Compound	Theory	E_diff (terrace) [eV]	Step-down barrier E_down [eV]
Pd on Pd(100), at 425 K and 0.2 ML/s	DFT-PBE	0.730	0.856